Simulation summary

PBEsol run on ZnCs₂P₂Se₆ in P1̄, #2 finished: unit-cell edge length a = 7.633 Å, unit-cell parameter b = 7.712 Å, cell length c = 12.54 Å
HSE12 run on Sn₄Pb₂S₃Se₃ in P3̄m1, #164 finished: calculated minimum vertical band gap = 0.159 eV
PBEsol run on SnNbTi₂ in Fm3̄m, #225, neutral Ti_Sn, 32-atom cell, μi = μi(pure element) finished: E_form = 1.53 eV
r2SCAN run on Sr₂RbCsSb₂ in P4mm, #99 finished: mean atomic volume = 47.3 Å3/atom
HSE06 run on Ga₄In₈Sb₅P₇ in C2, #5 (remark: doubtful: it includes the strain energy of another functional's geometry) finished: formation energy = -0.26 eV/atom
PBEsol run on HfCu₂S₃ in C2/m, #12, (1 1 0) slab, 10.8 Å thick film finished: calculated Eg = 0.86 eV
PBEsol run on CaSn4Se6, (100) film, about 9 Å thick (on the ordered crystal's own axes), with S for the outermost Se finished: density of states within about 0.2 eV of the Fermi energy = 0.486 states/eV per atom
optB86b-vdW run on GaCu₂AgSc₄ in R3̄m, #166 finished: density of states within about 0.4 eV of the Fermi energy = 0.866 states/eV per atom
r2SCAN run on ZnPt₂Si in P2₁/m, #11 finished: mean atomic volume = 15.8 Å3/atom
r2SCAN run on CuPtCo in I4mm, #107, (1 1 0) slab, 11.3 Å thick film finished: magnetization M = 0.76 μB/atom
PET-OMat-S (machine-learned potential) run on ordered CoSn₀.₅Ge₀.₅ in P2₁/c, #14, (0 0 1) slab, 10.7 Å thick film finished: specific surface energy = 1.75 J m⁻²
PET-OMat-S (machine-learned potential) run on Zr3Ga7 in C2/m, (100) surface, 15.0 Å film finished: specific surface energy = 1.24 J m⁻²